Q: What does LDA+SOC give for a 2D sheet of ordered Sn<sub>0.375</sub>Ge<sub>0.625</sub>S<sub>0.5</sub>Se<sub>0.5</sub> (strained +3% along both in-plane axes) (remark: doubtful)?
A: The E<sub>vac</sub> − E<sub>VBM</sub> is 5.2 eV.

Q: What does PBEsol give for a sheet of HfO2?
A: The E<sub>vac</sub> − E<sub>VBM</sub> is 8.0 eV.

Q: What does LDA give for a 2D sheet of Sb<sub>2</sub>Se<sub>2</sub>Te (strained +1.6% along both in-plane axes) (remark: doubtful)?
A: The E<sub>vac</sub> − E<sub>VBM</sub> is 5.7 eV.

Task: estimate the r2SCAN result for a 2D sheet of ordered GaSe<sub>0.5</sub>S<sub>0.5</sub> (strained +1% along both in-plane axes).
Answer: E<sub>vac</sub> − E<sub>VBM</sub> 6.2 eV

Task: estimate the HSE06@PBE result for a 2D sheet of ZrHf<sub>2</sub>S<sub>2</sub>Se<sub>4</sub>.
Answer: E<sub>vac</sub> − E<sub>VBM</sub> 6.2 eV

Q: What does rSCAN give for a 2D sheet of MoSeTe (ε<sub>yy</sub> = +1.5%, other strain components zero, y in-plane and ⊥ shortest lattice vector) (remark: doubtful)?
A: The E<sub>vac</sub> − E<sub>VBM</sub> is 5.8 eV.

Task: estimate the r2SCAN result for a 2D sheet of Bi<sub>2</sub>PbTe<sub>4</sub>.
Answer: E<sub>vac</sub> − E<sub>VBM</sub> 5.6 eV

Task: estimate the HSE06@PBE result for a 2D sheet of GeS (germanium monosulfide).
Answer: E<sub>vac</sub> − E<sub>VBM</sub> 4.9 eV

Q: What does PBE+D3 give for a 2D sheet of As<sub>2</sub>STe<sub>2</sub> (in the Sb<sub>2</sub>STe<sub>2</sub> lattice) (remark: doubtful)?
A: The E<sub>vac</sub> − E<sub>VBM</sub> is 6.4 eV.

Task: estimate the HSE06@PBE result for a 2D sheet of InTe (indium monotelluride) (uniaxial ΔL/L<sub>0</sub> = +1% along the in-plane direction orthogonal to a shortest lattice vector).
Answer: E<sub>vac</sub> − E<sub>VBM</sub> 5.8 eV

Q: What does PBEsol give for a 2D sheet of ZnSnSSe (uniaxial ΔL/L<sub>0</sub> = +2% along the in-plane direction orthogonal to a shortest lattice vector) (remark: doubtful)?
A: The E<sub>vac</sub> − E<sub>VBM</sub> is 5.0 eV.

Task: estimate the PBE result for a 2D sheet of GaS (gallium(II) sulfide).
Answer: E<sub>vac</sub> − E<sub>VBM</sub> 6.1 eV

Task: estimate the RPBE result for a 2D sheet of ZrNBr (zirconium nitride bromide) (strained -1% along both in-plane axes).
Answer: E<sub>vac</sub> − E<sub>VBM</sub> 6.3 eV

Task: estimate the PBE+D3 result for a 2D sheet of ZnO (zinc oxide) (strained +1.5% along both in-plane axes).
Answer: E<sub>vac</sub> − E<sub>VBM</sub> 4.3 eV

Q: What does vdW-DF-C09 give for a sheet of SnSSe (remark: doubtful)?
A: The E<sub>vac</sub> − E<sub>VBM</sub> is 6.1 eV.

Q: What does r2SCAN+rVV10 give for a 2D sheet of MoSe<sub>2</sub> (molybdenum diselenide) (strained +0.5% along both in-plane axes)?
A: The E<sub>vac</sub> − E<sub>VBM</sub> is 5.6 eV.